DFT results

1. free-standing monolayer 1H-MoS2 with a 21.8°, Mo-Mo-bonded 5-7 tilt boundary and one adsorbed Ru atom, as adsorbed, periodic sheet model with 120 atoms: r2SCAN+rVV10 (remark: the cell has a second, opposite boundary) highest filled level relative to the vacuum (on the atom's side) -5.45 eV, lowest empty level relative to the vacuum (on the atom's side) -5.21 eV
2. one In atom on a free-standing pristine PtSe2 monolayer with the octahedral 1T structure, as adsorbed, periodic sheet model with 48 atoms: r2SCAN+rVV10 (remark: the spin state depends on the k-mesh) highest filled level relative to the vacuum (on the atom's side) -4.34 eV, lowest empty level relative to the vacuum (on the atom's side) -4.13 eV
3. one Ta atom on free-standing monolayer 1H-MoSe2 with O in place of one Se of the upper face, where it lands from above, in a periodic sheet of 81 atoms: r2SCAN+rVV10 highest filled level relative to the vacuum (on the atom's side) -4.48 eV, lowest empty level relative to the vacuum (on the atom's side) -4.13 eV
4. one V atom on a free-standing 1H-WSe2 monolayer with a top-bottom Se vacancy pair at the closest possible separation, as adsorbed, periodic sheet model with 79 atoms: HSE06+rVV10 on r2SCAN+rVV10 geometries highest filled level relative to the vacuum (on the atom's side) -5.17 eV, lowest empty level relative to the vacuum (on the atom's side) -3.62 eV